Calculated properties

Crystal	Space group	Theory	Remark	Mixing energy relative to MgTe and MgS in the F-43m structure [meV/atom]
Mg4TeS3	P-43m	MS2	doubtful: it includes the strain energy of another functional's geometry	48.16
Mg6TeS5	Cm	DFT-HSE06	doubtful: it includes the strain energy of another functional's geometry	25.19
Mg2TeS	P-4m2	vdW-DF2	-	58.43